strontium thorium arsenide (SrTh2As3) [Immm, No. 71], (010) face / r²SCAN+rVV10 / surface energy per unit area: 0.84 J m⁻²
Pr2SiP [Cmcm] / DFT-r2SCAN / formation energy per atom: -1.28 eV atom⁻¹
scandium aluminum boride (Sc3AlB4) [Pmmm, No. 47] / DFT-r2SCAN / shear modulus G: 141 GPa / elastic modulus (E): 320 GPa
vanadium germanide (V7Ge) [Pm-3, No. 200], (321) face / DFT-r2SCAN / surface energy per unit area: 2.77 J m⁻²
barium vanadium oxide (Ba2V5O9) [P4/mmm, No. 123] / PBEsol, for its lowest face / surface formation energy per unit area: 1.02 J m⁻² / work function Φ: 2.53 eV
cadmium zinc tin sulfide (Cd12Zn3SnS16) [I-43m, No. 217] / r²SCANh / atomic volume: 24.5 Å^3/atom
AlB2BiO6 [C2, No. 5] / DFT-r2SCAN / formation energy per atom: -2.46 eV atom⁻¹
Br2CdCsNO3 [P6_3/mmc, No. 194] / r²SCAN with spin-orbit coupling / Rashba-like share of the spin pattern at the bottom of the conduction band (r2SCAN meta-GGA): 0.00 % / valence-band-edge valley splitting calculated with r²SCAN: 0.000 meV